MnCoGe (P63/mmc), (11-20) slab, film 4.0 angstroms in thickness by PBEsol => magnetization M 1.18 μB/atom
CaAs2 (Pnma), tellurium-on-arsenic substitution (Te_{As}) (7-fold site), sublattice concentration 1/16 by r²SCAN => substitution energy E_sub 0.51 eV
CsPbIBr2 (Cmc21) by PBEsol => average volume per atom 39.9 A^3/atom
SrCuTeO6 (P312), neutral interstitial oxygen (O_{i}), supercell of 27 atoms by HSE06 => DOS near EF (about ±0.4 eV) 0.002 states/eV per atom, total spin magnetic moment of the cell 3 Bohr magnetons, largest on-site spin moment 1.104 Bohr magnetons
Pt3Li (R-3m) by vdW-DF3-opt1 => DOS near EF (about ±0.4 eV) 0.592 states/eV per atom
ordered Mg0.75Hg0.25Te (P-43m) by r2SCANh => theoretical maximum gap around the Fermi energy 2.067 eV, theoretical energy of the lowest unoccupied state relative to the highest occupied state 2.067 eV
PtGeTe (Pca21), (100) slab, film 12.5 angstroms in thickness by LDA => work function 4.96 eV
Y2Au (Pnma) by r2SCAN+D3(BJ) => theoretical VBM–CBM gap 0.00 eV
Zn3S2Se (I-4m2), neutral sulfur-on-selenium antisite defect (S_{Se}), 30 atoms per supercell, pure elements as reference by PBEsol => energy of formation -0.35 eV
Ba2SrS3 (P-3m1) by HSE06 => lattice parameter along the a axis 4.441 Å, c-axis lattice parameter 10.90 Å, crystallographic density Dx 4.089 g/cm^3, mean nearest-neighbour (NN) spacing 3.125 Å, shortest nearest-neighbor distance 3.071 Å
HfSSe (C2/c), 2D slab, 1-layer by rev-vdW-DF2 => directionally averaged hole effective mass (harmonic mean) 0.217 mₑ
D019 Ti3In, (10-10) slab, film 15.2 angstroms in thickness by HSE06 => theoretical VBM–CBM gap 0.00 eV
K2NaScF6, film, in (100) orientation,, ca. 12 Å thick, outermost fluorine exchanged for chlorine by HSE06 => E_vac − E_VBM 8.42 eV
Sr2GdO4 (Pbam) by r²SCAN => magnetization M 0.86 μB/atom
HfTi2Si2 (P4/mbm) by MACE-MPA-0 (machine-learned potential) => average volume per atom 16.1 A^3/atom
NbW3S8 (Pm), 2D slab, 2 ML by rev-vdW-DF2 => work function 5.83 eV
Cu2SiTe4 (P-42m), In substituting for Cu, 1 in 8 by PBEsol => DOS near EF (about ±0.4 eV) 0.575 states/eV per atom
KSO4 (P-1), fluorine-on-oxygen substitution (F_{O}) (site 4 of 4), sublattice concentration 1/16 by r²SCAN => lattice parameter along the a axis 5.231 Å, lattice parameter b 5.339 Å, c-axis lattice parameter 7.316 Å, average bond length at the dopant site (2 nearest neighbors) 1.994 Å, volume change per atom -0.410 %
Rb2NiSb2 (Cmcm), (100) slab, film 11.0 angstroms in thickness by r²SCAN => mean nearest-neighbour (NN) spacing 2.890 Å, z_max − z_min of the slab's atomic positions 10.07 Å, shortest nearest-neighbor distance 2.522 Å
YSc2InN (P4/mmm) by PET-MAD-S 1.6 (machine-learned potential) (remark: doubtful: the cell and its end members may not have kept one structure) => ΔH_mix relative to Sc3InN (Pm-3m) and Y3InN (Pm-3m) 16.67 meV atom⁻¹
ScHf4N4 (I4/m), (001) surface, 4.5 Å film by HSE06 (remark: doubtful: it includes the strain energy of another functional's geometry) => surface energy γ 1.63 J/m^2
Ta2RuNiSi2 (R3m), (11-20) slab, film 4.1 angstroms in thickness by r2SCAN+rVV10 => surface energy γ 2.69 J/m^2
TiRhCu2 (I4/mmm), (100) slab, film 7.1 angstroms in thickness by LDA (VWN) (remark: doubtful: it includes the strain energy of another functional's geometry) => surface energy γ 2.50 J/m^2
TiRhP (P-62m), (10-10) slab, film 5.4 angstroms in thickness by HSEsol (remark: doubtful: it includes the strain energy of another functional's geometry) => surface energy γ 2.73 J/m^2